First-principles data

formula, space group, case, method, DOS near EF (about ±0.2 eV) [states/eV per atom], energy difference ΔE with respect to the unstrained lattice [meV atom⁻¹], half-trace of the in-plane stress tensor (compression negative) [GPa]
rhombohedral Pt2Cu3, #166, "(0001) biaxial strain, ε∥ = +2.4%, ε⊥ = 0", r²SCAN+D3(BJ), 0.378, 22.14, 10.56